ordered Cs$_{1.5}$Rb$_{0.5}$S (space group #115), S-site Se ($\mathrm{Se_{S}}$), 1 in every 16 substituted
functional: DFT-HSE06
length of lattice vector a: 5.726 Å
length of lattice vector c: 8.098 Å
average distance from the dopant site to its 8 nearest neighbors: 3.576 Å
volume change per atom: 0.698 %

BaCuAs (space group P213)
functional: DFT-r2SCAN
length of lattice vector a: 6.705 Å

AuCu$_2$Zn (space group #25), Zn-site In ($\mathrm{In_{Zn}}$), 1 in every 8 substituted
functional: DFT-r2SCAN
length of lattice vector a: 2.807 Å
b: 3.526 Å
length of lattice vector c: 5.582 Å
average distance from the dopant site to its 12 nearest neighbors: 2.775 Å
volume change per atom: 1.822 %

KCl (potassium chloride)
functional: DFT-PBEsol
length of lattice vector a: 6.247 Å
volumetric mass density: 2.031 g cm⁻³
⟨d$_{NN}$⟩: 3.123 Å
average distance from Cl to its 6 nearest neighbors: 3.123 Å
experiment: a = 6.291 Å (rock salt), density 1.98 g/cm³ (specific gravity)

Ni3Ti-type TiPt$_3$
functional: DFT-r2SCAN
length of lattice vector a: 5.551 Å
length of lattice vector c: 9.039 Å
volumetric mass density: 17.44 g cm⁻³
⟨d$_{NN}$⟩: 2.770 Å
minimum distance between any two atoms: 2.770 Å
experiment: a = 5.52, c = 9.029 Å (D0_24, Ni3Ti type)

Co$_2$Pt (space group #62)
functional: DFT-r2SCAN
length of lattice vector a: 5.190 Å
b: 3.745 Å
length of lattice vector c: 7.741 Å

Ti$_5$Sn$_3$ (space group #193), Ti-site Pb ($\mathrm{Pb_{Ti}}$) (8-fold site), 1 in every 20 substituted
functional: DFT-r2SCAN
length of lattice vector a: 8.112 Å
length of lattice vector c: 5.458 Å
average distance from the dopant site to its 8 nearest neighbors: 2.918 Å
volume change per atom: 2.402 %

Ti$_4$Al$_3$ (space group #65)
functional: DFT-r2SCAN
length of lattice vector a: 5.149 Å
b: 8.912 Å
length of lattice vector c: 4.933 Å

Sr$_2$Pd$_4$As$_3$ (space group #5)
functional: DFT-r2SCAN
length of lattice vector a: 6.105 Å
b: 6.105 Å
length of lattice vector c: 10.51 Å

ordered Zr$_{0.25}$Ti$_{0.75}$Se$_2$ (space group #166)
functional: r2SCAN+D3(BJ)
length of lattice vector a: 7.205 Å
length of lattice vector c: 18.78 Å
volumetric mass density: 5.113 g cm⁻³
⟨d$_{NN}$⟩: 2.569 Å
average interlayer distance d: 6.260 Å

orthorhombic SiS2 (space group Ibam), Bi substituting for S, 1 in 32
functional: HSE06+D3
length of lattice vector a: 5.556 Å
b: 10.27 Å
length of lattice vector c: 5.559 Å
average distance from the dopant site to its 2 nearest neighbors: 2.633 Å
volume change per atom: 1.874 %

Ba$_2$In$_2$O$_5$ (barium indate) (space group #25), In-site Cd ($\mathrm{Cd_{In}}$) (6-fold site), doped with 12.5% cadmium
functional: DFT-r2SCAN
length of lattice vector a: 4.112 Å
b: 8.705 Å
length of lattice vector c: 4.231 Å
average distance from the dopant site to its 6 nearest neighbors: 2.231 Å
volume change per atom: 0.212 %

Au$_4$Cu$_4$Sn (space group #87)
functional: DFT-PBEsol
length of lattice vector a: 7.986 Å
length of lattice vector c: 4.342 Å
volumetric mass density: 13.92 g cm⁻³
⟨d$_{NN}$⟩: 2.520 Å
minimum distance between any two atoms: 2.354 Å

MgLa2MoO6 (space group R-3)
functional: DFT-r2SCAN
length of lattice vector a: 5.682 Å
length of lattice vector c: 13.47 Å

wolframite-type zinc tungstate, Zn-site Ag ($\mathrm{Ag_{Zn}}$), 1 in every 4 substituted
functional: DFT-r2SCAN
length of lattice vector a: 4.735 Å
b: 5.850 Å
length of lattice vector c: 4.924 Å
average distance from the dopant site to its 6 nearest neighbors: 2.222 Å
volume change per atom: 3.692 %

GdFeSi (space group P4/nmm), In substituting for Si, 1 in 8
functional: DFT-PBEsol
length of lattice vector a: 4.040 Å
length of lattice vector c: 6.582 Å
average distance from the dopant site to its 4 nearest neighbors: 2.560 Å
volume change per atom: 2.926 %

In$_2$Al$_4$N$_3$P$_3$ (space group #156)
functional: DFT-r2SCAN
length of lattice vector a: 3.628 Å
length of lattice vector c: 17.82 Å

rhombohedral HfTiSnS6 (space group No. 146), Zr incorporated on the Hf sublattice (Zr_{Hf}), 1/4 substitution
functional: r2SCAN+D3(BJ)
length of lattice vector a: 6.205 Å
length of lattice vector c: 17.58 Å
average distance from the dopant site to its 6 nearest neighbors: 2.564 Å
volume change per atom: 0.114 %

Mo$_2$RhNi (space group #47)
functional: DFT-r2SCAN
length of lattice vector a: 2.684 Å
b: 3.865 Å
length of lattice vector c: 5.300 Å
volumetric mass density: 10.68 g cm⁻³
⟨d$_{NN}$⟩: 2.617 Å
minimum distance between any two atoms: 2.584 Å

Fe$_2$Si (diiron silicide) (space group #189)
functional: DFT-r2SCAN
length of lattice vector a: 6.335 Å
length of lattice vector c: 2.988 Å
volumetric mass density: 6.705 g cm⁻³
⟨d$_{NN}$⟩: 2.346 Å
minimum distance between any two atoms: 2.262 Å
experiment: Fe2Si (phase not stated): density 7 g/cm³

In$_4$Al$_3$P$_6$As (space group #160)
functional: DFT-r2SCAN
length of lattice vector a: 4.065 Å
length of lattice vector c: 69.85 Å

Au$_5$Cu$_3$ (space group #123), Cu-site Ag ($\mathrm{Ag_{Cu}}$) (site 1 of 2), doped with 16.7% silver
functional: DFT-r2SCAN
length of lattice vector a: 2.868 Å
length of lattice vector c: 15.25 Å
average distance from the dopant site to its 12 nearest neighbors: 2.828 Å
volume change per atom: 2.472 %

RuNiSi (space group #156), Ni-site Co ($\mathrm{Co_{Ni}}$) (next to 3 Ni, 6 Ru and 5 Si), 1 in every 12 substituted
functional: DFT-r2SCAN
length of lattice vector a: 4.014 Å
length of lattice vector c: 5.063 Å
average distance from the dopant site to its 14 nearest neighbors: 2.638 Å
volume change per atom: -0.175 %

Mn5Si3-type Zr$_5$Si$_3$ (space group #193), Si-site Ga ($\mathrm{Ga_{Si}}$), 1 in every 12 substituted
functional: DFT-r2SCAN
length of lattice vector a: 8.004 Å
length of lattice vector c: 5.584 Å
average distance from the dopant site to its 11 nearest neighbors: 2.953 Å
volume change per atom: 0.448 %